crystal & space group & system & theory & remark & result \\
\hline
Mo4VGe3 & C2/c & neutral Mo vacancy, 32-atom simulation cell & HSE06 & - & density of states within about 0.4 eV of the Fermi level 0.464 states/eV per atom \\
CoTi3 & Cmcm & - & HSE06 & - & density of states within about 0.4 eV of the Fermi level 0.789 states/eV per atom \\
Ba3Ge2Te6 & I4/mmm & neutral Te vacancy (6-fold site), 33-atom simulation cell & MS-B86bl & - & density of states within about 0.4 eV of the Fermi level 0.174 states/eV per atom \\
WTaSe3Te & P3m1 & Bi substitutional on Ta (next to 3 Se and 3 Te), site fraction 1/8 & HSE03 & doubtful: the cells may differ in a second way, such as a distortion that only some of them made, so their differences needn't come from the stated change & density of states within about 0.4 eV of the Fermi level 0.273 states/eV per atom \\
fcc plutonium dihydride & - & Zr substitutional on Pu, site fraction 1/8 & PBEsol & not the ground state & density of states within about 0.4 eV of the Fermi level 1.488 states/eV per atom; spin polarisation near the Fermi level 85.61 %; net spin moment of the cell 37.88 μB; largest spin moment on one atom 4.305 μB \\
barium disilicide & R-3m & - & TPSS & - & density of states within about 0.4 eV of the Fermi level 0.348 states/eV per atom \\
HfZrCN & I-4m2 & - & HSE06 & - & density of states within about 0.4 eV of the Fermi level 0.200 states/eV per atom \\
GaInNAs & Cm & - & LDA & - & density of states within about 0.4 eV of the Fermi level 0.139 states/eV per atom \\
L12 Fe3Ga & Pm-3m & Pb substituting for Fe, 1 in 24 & r²SCAN & - & density of states within about 0.4 eV of the Fermi level 0.494 states/eV per atom; spin polarisation near the Fermi level -27.90 %; net spin moment of the cell 57.52 μB; largest spin moment on one atom 2.701 μB \\
Ca6AuAg & I4/mmm & neutral H interstitial, 32-atom cell & r2SCAN+SOC & - & density of states within about 0.4 eV of the Fermi level 0.798 states/eV per atom \\
RhRuZr4 & P4/mmm & neutral Zr on the Rh site, 24-atom simulation cell & r2SCAN+rVV10 & - & density of states within about 0.4 eV of the Fermi level 0.930 states/eV per atom \\
Y2HfIr3 & P4/mmm & Pt substituting for Ir (12-fold site), 1 in 27 & r2SCAN+rVV10 & doubtful & density of states within about 0.4 eV of the Fermi level 0.398 states/eV per atom \\
Zr2Mg3 & R-3m & Cd substitutional on Mg (next to 9 Mg and 3 Zr), 8.33% Cd doping & MS1 & - & density of states within about 0.4 eV of the Fermi level 0.733 states/eV per atom \\
B2 RhAl & Pm-3m & - & SCAN & - & density of states within about 0.4 eV of the Fermi level 0.281 states/eV per atom \\
GaCuNiSr & R3m & - & PBEsol & - & density of states within about 0.4 eV of the Fermi level 0.535 states/eV per atom \\
NiPt5Fe6 & Immm & - & PBEsol & - & density of states within about 0.4 eV of the Fermi level 0.784 states/eV per atom; spin polarisation near the Fermi level -27.40 %; shear modulus (Hill average) 106.7 GPa; Young's modulus (Hill average) 277.2 GPa; largest spin moment on one atom 2.855 μB; Poisson's ratio (Hill average) 0.299 \\